Calculated properties

1. trisilylamine adsorbed on bare monoclinic HfO2(-111), coverage 0.76 per nm², intact: r²SCAN+rVV10 (remark: at best metastable, as a reacted form is lower in r2SCAN+rVV10) shortest N-Hf bond length between adsorbate and surface 2.43 Å, shortest H-Hf bond length between adsorbate and surface 2.12 Å, shortest Si-O bond length between adsorbate and surface 1.67 Å, largest Si-H bond length change, adsorbed minus free molecule 0.244 Å, largest Si-N bond length change, adsorbed minus free molecule 0.151 Å